Computed values

When AlFeRuCr (#216) is calculated with r²SCAN, the lattice constant a is 5.862 Å, the density is 7.780 g/cm³ and the mean distance to the nearest neighbour is 2.538 Å.

We ran r²SCAN on VNb<sub>6</sub> (#148) (+0.75% (0001) biaxial strain) and found that its lattice constant a is 12.29 Å, its lattice constant c is 2.799 Å, its density is 8.281 g/cm³, its mean distance to the nearest neighbour is 2.795 Å, its shortest distance from Nb to its first shell of neighbours is 2.795 Å and its longest distance from Nb to its first shell of neighbours is 3.329 Å.

We ran r²SCAN on RuCo (#166) (at p = 9 GPa) and found that its lattice constant a is 2.560 Å, its lattice constant c is 12.31 Å, its density is 11.40 g/cm³, its mean distance to the nearest neighbour is 2.529 Å and its mean distance from the Ru site to its 12 nearest neighbours is 2.545 Å.

We ran r²SCAN on Ru<sub>5</sub>Nb<sub>4</sub>Ta (#10) (+0.8% uniaxial deformation along [001]) and found that its lattice constant a is 6.924 Å, its lattice constant b is 3.063 Å, its lattice constant c is 7.518 Å, its density is 11.09 g/cm³, its mean distance to the nearest neighbour is 2.645 Å and its shortest distance from Ta to its first shell of neighbours is 2.639 Å.

When NbTaI<sub>6</sub>Br<sub>2</sub> (#5) (-1.5% uniaxial deformation along [010]) is calculated with HSE06+D3, the lattice constant a is 13.46 Å, the lattice constant b is 7.409 Å, the lattice constant c is 9.459 Å, the density is 5.556 g/cm³, the mean distance to the nearest neighbour is 2.669 Å and the shortest distance from I to its first shell of neighbours is 2.681 Å.

We ran r²SCAN on Y2ZrN3 (P-3m1) and found that its lattice constant a is 3.367 Å, its lattice constant c is 8.323 Å, its density is 6.321 g/cm³ and its mean distance to the nearest neighbour is 2.359 Å.

When Co<sub>2</sub>Nb (#194) (+0.8% (0001) biaxial strain) is calculated with PBEsol, the lattice constant a is 4.749 Å, the lattice constant c is 7.605 Å, the density is 9.424 g/cm³, the mean distance to the nearest neighbour is 2.480 Å, the shortest distance from Co to its first shell of neighbours is 2.345 Å and the longest distance from Co to its first shell of neighbours is 2.404 Å.

We ran HSE06+D3 on SnCdO<sub>2</sub> (#74) and found that its lattice constant a is 5.502 Å, its lattice constant b is 5.798 Å, its lattice constant c is 8.710 Å, its density is 6.290 g/cm³ and its mean distance to the nearest neighbour is 2.186 Å.

When SnCoIrMn (#216) is calculated with PBEsol, the lattice constant a is 6.108 Å, the density is 12.38 g/cm³, the mean distance to the nearest neighbour is 2.645 Å, the shortest distance from Mn to its first shell of neighbours is 2.645 Å and the longest distance from Mn to its first shell of neighbours is 2.645 Å.

When Mo<sub>2</sub>W (#2) is calculated with r²SCAN, the lattice constant a is 2.739 Å, the lattice constant b is 5.245 Å, the lattice constant c is 6.884 Å, the density is 13.17 g/cm³ and the mean distance to the nearest neighbour is 2.735 Å.

When CoAuNa<sub>2</sub>O<sub>4</sub> (#6) (+1% (100) biaxial strain) is calculated with PBEsol, the lattice constant a is 3.623 Å, the lattice constant b is 5.652 Å, the lattice constant c is 5.842 Å, the density is 5.342 g/cm³, the mean distance to the nearest neighbour is 1.984 Å and the shortest distance from Na to its first shell of neighbours is 2.342 Å.

We ran PBEsol on Co3Cu3Sn2 (Pmmm) and found that its lattice constant a is 3.764 Å, its lattice constant b is 3.780 Å, its lattice constant c is 7.234 Å, its density is 9.758 g/cm³, its mean distance to the nearest neighbour is 2.607 Å and its shortest distance from Sn to its first shell of neighbours is 2.606 Å.

When In<sub>2</sub>PdMg<sub>5</sub> (#139) (+1% (001) biaxial strain) is calculated with r²SCAN, the lattice constant a is 6.269 Å, the lattice constant c is 8.281 Å, the density is 4.670 g/cm³, the mean distance to the nearest neighbour is 3.033 Å, the shortest distance from Mg to its first shell of neighbours is 3.033 Å and the longest distance from Mg to its first shell of neighbours is 3.134 Å.

We ran PBEsol on Pt<sub>5</sub>Cr (#123) and found that its lattice constant a is 2.709 Å, its lattice constant c is 11.78 Å, its density is 19.73 g/cm³ and its mean distance to the nearest neighbour is 2.657 Å.

When C14H4S12 (P-1) (-1.2% biaxial strain in the (010) plane) is calculated with r2SCAN+D3(BJ), the lattice constant a is 6.072 Å, the lattice constant b is 6.423 Å, the lattice constant c is 12.18 Å, the density is 2.066 g/cm³, the mean distance to the nearest neighbour is 1.437 Å and the shortest distance from H to its first shell of neighbours is 1.083 Å.

When ScSe<sub>3</sub> (#63) is calculated with r2SCAN+D3(BJ), the lattice constant a is 3.786 Å, the lattice constant b is 23.40 Å, the lattice constant c is 3.786 Å, the density is 5.582 g/cm³ and the mean distance to the nearest neighbour is 2.737 Å.